At the r2SCAN+U level, KVS2O8 (R-3) shows a m* of holes parallel to the (001) plane of 4.1 m0.
At the r²SCAN level, Hg2RbF5 (Cmcm) shows a hole effective mass along the c axis of 1.2 m0, an effective hole mass parallel to b of 13 m0 and a m_h* along a of 18 m0.